Simulation summary

Q: What does PBE+D3(BJ) give for AlB3N4 [Imm2] (at 3 GPa)?
A: The distance from Al to its farthest first-shell neighbor is 1.691 Å and the ΔV/V is -7.411 %.

Q: What does PBEsol give for Ga2AlN3 [Cmc21] (-0.8% biaxial strain in the (001) plane)?
A: The distance from Al to its farthest first-shell neighbor is 1.895 Å and the strain component in the direction normal to (001) is 0.399 %.

Task: estimate the PBEsol result for InAl3P2As2 [Pmm2] (+1.5% biaxial strain in the (010) plane).
Answer: distance from Al to its farthest first-shell neighbor 2.480 Å and strain component in the direction normal to (010) -0.942 %

Q: What does PBEsol give for monoclinic GaAlO3 [C2/m] (-1% biaxial strain in the (001) plane)?
A: The distance from Al to its farthest first-shell neighbor is 1.797 Å and the strain component in the direction normal to (001) is 0.616 %.

Task: estimate the PBEsol result for Ga2Al2SnO8 [C2/m] (-1% biaxial strain in the (001) plane).
Answer: distance from Al to its farthest first-shell neighbor 2.017 Å and strain component in the direction normal to (001) 0.634 %

Q: What does PBE give for Ga3AlN4 [Cm] (+2% biaxial strain in the (100) plane)?
A: The distance from Al to its farthest first-shell neighbor is 1.946 Å and the strain component in the direction normal to (100) is -0.907 %.

Task: estimate the PBE+D3(BJ) result for Al2Se2ClBr [Pmm2] (-2.4% biaxial strain in the (001) plane).
Answer: distance from Al to its farthest first-shell neighbor 2.537 Å and strain component in the direction normal to (001) 2.003 %

Task: estimate the PBEsol result for AlInGa4P4As2 [Cm] (+2% biaxial strain in the (100) plane).
Answer: distance from Al to its farthest first-shell neighbor 2.464 Å and strain component in the direction normal to (100) -0.970 %

Task: estimate the PBE result for CoCuAl [Pm] (at 7.5 GPa).
Answer: distance from Al to its farthest first-shell neighbor 2.783 Å and ΔV/V -4.724 %

Q: What does PBEsol give for GaAl2 [C2/c] (remark: doubtful: the k-mesh, or the interpolation on it, may be too coarse)?
A: The distance from Al to its farthest first-shell neighbor is 2.940 Å.

Q: What does PBEsol give for TaCoAl2 [Fmmm] (-1.6% uniaxial strain along [010])?
A: The distance from Al to its farthest first-shell neighbor is 2.757 Å and the ⟨ε⊥⟩ is 0.432 %.

Q: What does r2SCAN give for Ga3AlSb2As2 [Pmm2] (+3% biaxial strain in the (100) plane)?
A: The distance from Al to its farthest first-shell neighbor is 2.689 Å and the strain component in the direction normal to (100) is -1.385 %.

Task: estimate the PBE result for SrAl2ZrO6 [Imm2].
Answer: distance from Al to its farthest first-shell neighbor 2.066 Å

Task: estimate the PBE result for Ga3AlAs2Bi2 [Pm] (+1% biaxial strain in the (001) plane).
Answer: distance from Al to its farthest first-shell neighbor 2.788 Å and strain component in the direction normal to (001) -0.544 %

Task: estimate the PBE result for WMoCu3Al3 [Pmm2].
Answer: distance from Al to its farthest first-shell neighbor 2.838 Å

Task: estimate the PBEsol result for CoPt2NiAl4 [Amm2] (+4.5% biaxial strain in the (001) plane) (remark: doubtful).
Answer: distance from Al to its farthest first-shell neighbor 3.107 Å

Task: estimate the PBE result for FeNi2ZnAl2 [Pm] (+2% uniaxial strain along [001]).
Answer: distance from Al to its farthest first-shell neighbor 2.983 Å and ⟨ε⊥⟩ -0.567 %

Task: estimate the PBE result for GaAl2InO6 [Cm] (+1% biaxial strain in the (001) plane).
Answer: distance from Al to its farthest first-shell neighbor 2.097 Å and strain component in the direction normal to (001) -0.755 %

Q: What does LDA give for InGa2Al2P5 [Imm2] (-3.6% biaxial strain in the (010) plane)?
A: The distance from Al to its farthest first-shell neighbor is 2.343 Å and the strain component in the direction normal to (010) is 2.661 %.

Q: What does PBEsol give for InGaAl2N4 [Cm] (+2% biaxial strain in the (001) plane)?
A: The distance from Al to its farthest first-shell neighbor is 1.987 Å and the strain component in the direction normal to (001) is -1.609 %.

Q: What does PBEsol give for Ag3Al5 [Amm2] (+0.75% uniaxial strain along [001])?
A: The distance from Al to its farthest first-shell neighbor is 2.888 Å and the ⟨ε⊥⟩ is -0.287 %.

Task: estimate the PBEsol result for Ga3AlP3As [Cm] (+3% biaxial strain in the (010) plane).
Answer: distance from Al to its farthest first-shell neighbor 2.502 Å and strain component in the direction normal to (010) -1.472 %

Q: What does PBE give for InAlPAs [Pmm2] (at 1 GPa)?
A: The distance from Al to its farthest first-shell neighbor is 2.472 Å and the ΔV/V is -1.506 %.

Task: estimate the PBE result for Pt4Ni2CuAgAl8 [Imm2] (+3% biaxial strain in the (001) plane).
Answer: distance from Al to its farthest first-shell neighbor 3.331 Å and strain component in the direction normal to (001) -4.109 %